Computed values

Calculations on a (110)-oriented zinc-blende ZnPo surface (11.1 Å thin film) with r2SCAN+D3(BJ)-ATM+SOC (remark: doubtful: it includes the strain energy of another functional's geometry) yield a specific surface energy of 0.34 J m⁻². Calculations on a (11-20)-oriented Hf<sub>3</sub>VAl<sub>2</sub>C<sub>2</sub> surface [P3m1, No. 156] (6.3 Å thin film) with DFT-r2SCAN yield a specific surface energy of 2.31 J m⁻². Calculations on a (10-10)-oriented hexagonal RhB surface (5.8 Å thin film) with DFT-PBEsol yield a specific surface energy of 2.76 J m⁻². With DFT-PBEsol, we obtain for a (10-11)-oriented Pd<sub>2</sub>CuSn<sub>4</sub> surface [R-3m, No. 166] (11.0 Å thin film) a specific surface energy of 0.79 J m⁻².